crystal  system  theory  remark  O 1s chemical shift in binding energy, referenced to the average of all O sites in the defect-free film [eV]
amorphous InGaZnO4 of low density (5.24 g/cm³)  O atom (neighbours Zn at 1.81 Å (which has 3 O), Ga at 1.83 Å (4 O), In at 2.10 Å (4 O); 3.99 Å from the defect) at an O vacancy holding one H (charge +1; as H on metal; the missing O was bonded to 2 In and 1 Ga; nearest metals In at 2.0 Å, Ga at 2.0 Å, In at 2.1 Å, Ga at 3.0 Å and In at 3.5 Å)  LAK ΔSCF on r2SCAN geometries  not checked against measurements; a learned potential made the glass; without the cell's charged background, about 0.2 eV higher per unit of positive charge  0.80